Simulation summary

1. a-InGaZnO4 obtained at a quenching rate of 270 K ps⁻¹, O atom (bonded to 2 In and 1 Ga at 1.92 to 2.19 Å), pristine structure from quench run 1: LAK on r2SCAN geometries (remark: such values missed their lab check; a learned potential made the glass) ¹⁷O C_Q 2.37 MHz